First-principles data

NiPb2 (Pnnm) by SCAN => density of states within about 0.2 eV of the Fermi level 0.548 states/eV per atom
Hf2Si3C5 (P3m1), +1% biaxial strain in the (11-20) plane by HSE06@PBE => calculated band gap 1.93 eV